First-principles data

BaZn2Sb2 (Pnma), (010) surface, 9.0 Å film by DFT (PBEsol) => electron affinity 3.1 eV
TlIn4I5(100) slab (No. 71), 7.2 Å thick by HSE06 hybrid DFT => electron affinity 3.3 eV
CsOsNO3(010) slab (No. 62), 7.3 Å thick by HISS+SOC => electron affinity 3.5 eV
Rb4GaI5(110) slab (No. 79), 15.9 Å thick by HSE06 hybrid DFT => electron affinity 1.1 eV
CuC4N2H4Cl2, neutral Cl vacancy in a sheet, 26-atom cell by DFT (PBEsol) (remark: doubtful) => electron affinity 4.0 eV
SrMgSn (Pnma), (100) surface, 8.1 Å film by HSE06 hybrid DFT => electron affinity 4.1 eV
Pt3TeS2Se3 (No. 8), two-dimensional (2D) nanosheet, 1 layer thick by BEEF-vdW (remark: doubtful) => electron affinity 4.4 eV
SrPtH4(001) slab (No. 71), 3.5 Å thick by HSE06 hybrid DFT => electron affinity 3.8 eV
Fr2SnI4 (I4/mmm), (100) surface, 9.2 Å film by DFT (PBEsol) => electron affinity 3.4 eV
YScTe3 (P21/m), (010) surface, 6.3 Å film by optPBE-vdW => electron affinity 4.5 eV
MgCuP(110) slab (No. 216), 10.2 Å thick by r2SCAN meta-GGA => electron affinity 3.2 eV
SbInSeTe2 (R3m), sheet, 1 layer by DFT-LDA (remark: doubtful) => electron affinity 4.5 eV
LiTl2TiCl6(10-10) slab (No. 148), 4.0 Å thick by r²SCAN+rVV10 => electron affinity 3.7 eV
FrAsH (C2/m), (010) surface, 11.5 Å film by HSEsol => electron affinity 1.7 eV
Cd3ZnS3Se(010) slab (No. 8), 6.1 Å thick by r²SCAN+D3(BJ) => electron affinity 3.8 eV
ZnBi2F12, oxygen at the fluorine position (site 2 of 6) in a sheet, 2.78% O doping by DFT (PBEsol) => electron affinity 9.0 eV
BaMg2S3 (Immm), (010) surface, 5.2 Å film by GAM => electron affinity 2.3 eV
Mg4SeTe3(11-20) slab (No. 160), 8.9 Å thick by PBEsol+D3(BJ) => electron affinity 3.2 eV
HfZrSn2S8 (I-4m2), (100) surface, 12.5 Å film by DFT-LDA => electron affinity 5.6 eV
HgZn2S2Se(11-20) slab (No. 156), 9.9 Å thick by DFT (PBEsol) => electron affinity 4.4 eV
LiVSe2(11-20) slab (No. 160), 16.8 Å thick by r²SCAN+rVV10 => electron affinity 4.4 eV
AgCuO2(010) slab (No. 14), 6.5 Å thick by HISS => electron affinity 5.4 eV
TiBr2 (C2/m), sheet, 4 layers by r²SCAN+D3(BJ) => electron affinity 4.2 eV
K4NaAt5 (R-3m), (11-20) surface, 10.0 Å film by HSEsol => electron affinity 2.3 eV
MgCdSeTe(010) slab (No. 9), 13.2 Å thick by HSE06 hybrid DFT => electron affinity 3.6 eV
scheelite-type cesium pertechnetate(001) slab (No. 88), 13.9 Å thick by AM05 => electron affinity 3.1 eV
SrScCuTe3 (Cmcm), (110) surface, 12.1 Å film by r²SCAN+rVV10 => electron affinity 3.7 eV
CsHg2GaSe4(100) slab (No. 23), 13.3 Å thick by DFT (PBEsol) => electron affinity 3.6 eV
RbNaMgO2, (001) film, about 9 Å thick (on the ordered crystal's own axes) by DFT (PBEsol) => electron affinity 1.8 eV
SbAt3 (No. 148), two-dimensional (2D) nanosheet, 3-layer by HSE06+D3(BJ) => electron affinity 4.1 eV
CaSe2O5 (calcium diselenite) (No. 15), (001) slab, 13.4 Å thick by HISS => electron affinity 2.3 eV
Ba3Cu2O5(010) slab (No. 71), 6.1 Å thick by HSE06 hybrid DFT => electron affinity 2.7 eV